Computed values

HSE03 run on Cs2WBr6 (space group Fm-3m) finished: theoretical E_gap = 0.0 eV